DFT results

amorphous Al2O3 bearing 7.2 OH groups per square nanometer, surface Al atom (bonded to 5 O, and to O of the adsorbate; 2.0 Å below the adsorbate-free surface's top heavy atom) beside intact adsorbed BuOH, surface concentration Γ = 0.90 nm⁻²; r2SCAN ΔSCF on r2SCAN+rVV10 geometries (remark: one small patch, and a learned potential made the glass; the surface is metastable, as it has a lower form); Al 2p3/2 CLS relative to the substrate component 0.77 eV; initial-state contribution to the substrate-referenced aluminum 2p3/2 binding-energy shift 0.63 eV; final-state contribution to the Al 2p3/2 core-level shift relative to the substrate peak 0.14 eV
cubic Y2O3 (Ia-3), pair made of a H interstitial and a H interstitial (H_{i}–H_{i}), charge state 0; r2SCAN meta-GGA; mean Bader charge on 2 Y atoms at 3.8 Å from the defect centre 2.21 e; Bader charge on a single O atom at 4.0 Å from the defect centre -1.45 e; mean Bader charge on 2 Y atoms at 4.1 Å from the defect centre 2.19 e; Bader charge on a single O atom at 4.2 Å from the defect centre -1.45 e; Bader charge on a single Y atom at 4.3 Å from the defect centre 2.20 e; Bader charge on a single O atom at 4.5 Å from the defect centre -1.45 e
Si,C-codoped wurtzite Al0.67Sc0.33N with 4.17% of the cation sites occupied by Si and 4.17% of the anion sites by C, fully relaxed Al30Sc16Si2C2N46 supercell, one special quasi-random structure; r2SCAN+rVV10 (remark: this method missed its lab check); ε∞ perpendicular to c 5.11; extraordinary component of the high-frequency dielectric tensor, E ∥ c 5.40
(Sc, H) co-doped rutile TiO2 (1 Ti-site Sc and 1 interstitial H in 8 f.u.), space group P1, fully optimized lattice, most stable atomic arrangement found; r2SCAN+rVV10 (remark: not checked against measurements); fractional contribution of oxygen to the valence band edge 0.97; CBM Ti fraction 0.95